BaSi (Cmcm) by DFT-PBEsol (remark: without LO-TO splitting) => highest Γ-point phonon frequency 351 1/cm
Pt₆TiSi₂ (P-6), (0001) plane strained biaxially by -3% by rSCAN => mean atomic volume 14.8 Å³ per atom
AsVSe4 (P-6m2) by r2SCAN+rVV10 => magnetic moment per atom 0.17 Bohr magnetons per atom
Mn₂SSe (P4mm), (001) plane strained biaxially by +1% by rVV10 => magnetic moment per atom 0.00 Bohr magnetons per atom
Y₂ScInN₄ (C2/m), +2.4% strain applied along the [001] axis by DFT-PBEsol => wavenumber of the lowest-lying optical phonon at the Brillouin zone centre (negative if imaginary) 107.7 1/cm, average high-frequency dielectric constant 9.559
perovskite-type Mn4C (Pm-3m) by SevenNet-l3i5 (machine-learned potential) => mean atomic volume 10.7 Å³ per atom
BaCa₂PAs (P4mm) by PET-OMat-S+D3(BJ) (machine-learned potential) => K0 28 GPa
YInAlN₃ (I4mm) by DFT-PBE => calculated density 6.071 g/cc, average nearest-neighbour interatomic distance 2.100 Å, cell parameter a 3.335 Å, unit cell dimension c 13.41 Å, average of the 6 shortest interatomic distances from the Al site 2.252 Å